[r2SCAN+rVV10] β-Si3N4(10-10) with 4.5 NH2 and 4.5 NH per nm², etch step (*N)2SiF2 + HCl(g) → (*N)SiClF2 + *NH (HCl breaking the Si-N back bond; once the site has reacted with 1 HF), 1.32 nm² cell (remark: not checked against measurements; other bonds change too): E(product) − E(separated reactants) at the best site found = -0.67 eV
[RPBE//rev-vdW-DF2] CH3CHCH2* dissociating to CH3CCH2* + H* on Al/Cu-terminated η2-CuAl(001) (b < c < a) (remark: not checked against measurements): ΔE_rxn (species adsorbed separately) = 0.78 eV
[r2SCAN+rVV10//rev-vdW-DF2] bond-breaking step HCOOH* → COOH* + H* on iodine-precovered molybdenum (321), 5.4 I nm⁻², slab area 1.11 × 10⁻¹⁴ cm² per cell (remark: not checked against measurements; the layer rearranges into a higher form than its reference, and a lower one may exist): ΔE_rxn (species adsorbed separately) = -0.62 eV
[optB88-vdW//rev-vdW-DF2] transfer of one phosphorus atom from adsorbed MoP(PF3)2 to the Mo/N-terminated β-Mo2N(001) surface to leave adsorbed Mo(PF3)2 (remark: this method puts whole depositions too far uphill): ΔE_rxn (species adsorbed separately) = -0.33 eV
[optB88-vdW//rev-vdW-DF2] surface dissociation step Hf(NH3)Br* + * → Hf(NH3)* + Br* on Hf/N-terminated HfN(100) (remark: this method puts whole depositions too far uphill): ΔE_rxn (species adsorbed separately) = 0.56 eV
[r2SCAN+rVV10] Ge(110) with a single fluorine atom chemisorbed on each first-layer germanium atom, etch step (*Ge)GeF3 + *Ge-F → *Ge + *Ge + GeF4(g) (GeF4 leaving, with a neighbour's F; once the site has reacted with 2 F2), simulation box with 1.36 nm² in-plane area (remark: not checked against measurements; the atom is taken from another neighbour than the equation's): reaction energy (to the separated products, at the best site found) = 0.48 eV
[r2SCAN+rVV10//rev-vdW-DF2] Cl elimination, SiCl3OCH(CH2N(CH3)2)(CH3)* → SiCl2OCH(CH2N(CH3)2)(CH3)* + Cl*, on Ni/Si-terminated NiSi(010) (b < a < c axis convention) (remark: not checked against measurements; the surface itself rearranges): ΔE_rxn (species adsorbed separately) = -1.55 eV
[optB88-vdW//rev-vdW-DF2] dissociation of adsorbed Al(CH2CHCH2)I into Al(CH2CHCH2)* and I* on Al-terminated Ni2Al3(10-11) (remark: this method puts whole depositions too far uphill): ΔE_rxn (species adsorbed separately) = -0.06 eV